Task: estimate the r²SCAN+D3(BJ) result for a substitutional calcium impurity at the magnesium site (6-fold site) in orthorhombic Mg2PdO4 (Imma, orthorhombic) (1 in 16).
Answer: substitution energy 0.29 eV

Q: What does DFT (PBEsol) give for a substitutional antimony impurity at the tin site (site 1 of 2) in orthorhombic CsRbMgSn (Amm2, orthorhombic) (1 in 8) (remark: doubtful)?
A: The substitution energy is -0.72 eV.

Task: estimate the MACE-MPA-0 (machine-learned potential) result for a neutral silver antisite on the magnesium site in tetragonal MgAg5Zn (P4/mmm, tetragonal) (28-atom cell, from the pure elements).
Answer: defect formation energy 0.65 eV

Q: What does HSE06 hybrid DFT give for a substitutional sodium impurity at the silicon site in orthorhombic BeSiN2 (Pna2_1, orthorhombic) (1 in 8)?
A: The lattice constant a is 5.041 Å, the lattice constant b is 5.776 Å, the lattice constant c is 4.710 Å, the mean distance from the doped site to its 4 nearest neighbours is 2.111 Å and the change in volume per atom is 3.492 %.

Task: estimate the MS-B86bl result for Li4AlGa3Se8 (I-4m2) (remark: doubtful: it includes the strain energy of another functional's geometry).
Answer: energy of mixing from LiGaSe2 and LiAlSe2 in the P-4m2 structure 0.433 meV/atom

Q: What does DFT (PBEsol) give for cubic Fe7Rh (Im-3m, cubic)?
A: The density of states within about 0.4 eV of the Fermi level is 0.873 states/eV per atom, the spin polarisation near the Fermi level is 18.40 % and the largest spin moment on one atom is 2.535 μB.

Q: What does PET-OMAD-S (machine-learned potential) give for tetragonal BaSr4Zn (P4/mmm, tetragonal)?
A: The energy of formation is -0.04 eV/atom.

Task: estimate the r2SCAN meta-GGA result for tetragonal Ta2AuAl (I4/mmm, tetragonal).
Answer: volume 16.8 Å³/atom